Calculated properties

Calculations on LuYAl2O6 (space group Imm2) with DFT-r2SCAN yield a Hill-averaged shear modulus GH of 109.8 GPa, a Young's modulus (Voigt–Reuss–Hill average) of 280.2 GPa, a Poisson's ratio (Hill) of 0.276, a polycrystalline longitudinal elastic wave velocity vl of 7.194 km s⁻¹ and a vt (polycrystal) of 4.000 km s⁻¹.